1. InAl$_7$N$_8$ [Cm], lead substituting for aluminum (PbAl), an ordered alloy, on the 2a site with 4 N neighbours at a mean 1.91 Å: DD-RSH-CAM distance from the Pb atom to its nearest neighbour, N (charge +1) 2.11 Å, displacement of the Pb atom from the lattice site (charge +1) 0.01 Å, distance from the Pb atom to its nearest neighbour, N (charge 0) 2.21 Å, displacement of the Pb atom from the lattice site (charge 0) 0.06 Å, distance from the Pb atom to its nearest neighbour, N (charge -1) 2.26 Å, displacement of the Pb atom from the lattice site (charge -1) 0.14 Å
2. gallium mononitride, fluorine-phosphorus pair (F$_\text{i}$–P$_\text{N}$), net spin 0 μB at charge +3 and 1 μB at charge +2, in a metastable form at charge +2: r²SCAN (remark: it has rearranged away from the named sites; one charge is never the lowest (negative U); such values missed their lab check) relaxation energy (charge +3, from the geometry of charge +2) 1.07 eV, Huang Rhys factor (charge +3, from the geometry of charge +2) 46, effective phonon energy (charge +3, along the +3/+2 configuration coordinate) 21 meV, effective phonon energy (charge +2, along the +3/+2 configuration coordinate) 23 meV, emission width at 0 K (hole capture at charge +2) 0.42 eV